Simulation summary

- monoclinic Sn<sub>5</sub>O<sub>6</sub> (space group P2<sub>1</sub>/c, #14): r2SCAN+rVV10 (remark: with spin-orbit coupling) energy relative to competing phases 42 meV per atom
- triclinic MgMo<sub>3</sub>Te<sub>4</sub> (space group P-1, #2): DFT (r2SCAN) (remark: with spin-orbit coupling) energy relative to competing phases 43 meV per atom
- trigonal BaZr<sub>6</sub>Nb<sub>2</sub>Sb<sub>4</sub>S<sub>24</sub> (space group P-31m, #162): DFT (r2SCAN) (remark: with spin-orbit coupling) energy relative to competing phases 51 meV per atom
- triclinic NaSr<sub>4</sub>GdYAl(BO<sub>3</sub>)<sub>6</sub> (space group P1, #1): DFT (r2SCAN) energy relative to competing phases 16 meV per atom
- monoclinic Ti<sub>2</sub>ClF<sub>7</sub> (space group C2/c, #15): DFT (r2SCAN) energy relative to competing phases 19 meV per atom
- orthorhombic Ta<sub>10</sub>As<sub>3</sub>Se<sub>2</sub> (space group Cmme, #67): r2SCAN+rVV10 (remark: with spin-orbit coupling) energy relative to competing phases 53 meV per atom
- HfNbO₄ (hafnium niobium oxide) (space group P2₁/c): DFT (r2SCAN) energy relative to competing phases 45 meV per atom, Fermi-level density of states 0.08 per eV per atom
- tetragonal Cu<sub>3</sub>Ga<sub>3</sub>Si<sub>5</sub>P<sub>8</sub>S<sub>4</sub> (space group I-4, #82): hybrid DFT (HSE06) energy relative to competing phases 30 meV per atom
- orthorhombic Ba<sub>2</sub>Zr<sub>3</sub>Ir<sub>7</sub>Pt<sub>2</sub>Al<sub>5</sub> (space group Amm2, #38): DFT (r2SCAN) energy relative to competing phases 52 meV per atom, Fermi-level density of states 0.34 per eV per atom
- monoclinic ScTi<sub>3</sub>Sn<sub>7</sub>SbO<sub>16</sub> (space group C2/m, #12): DFT (r2SCAN) energy relative to competing phases 45 meV per atom
- monoclinic ZrSnO<sub>4</sub> (space group P2/c, #13): DFT (r2SCAN) energy relative to competing phases 40 meV per atom
- Ti3Co4Be7Si (space group Fm-3m): DFT (r2SCAN) energy relative to competing phases -1 meV per atom, Fermi-level density of states 0.36 per eV per atom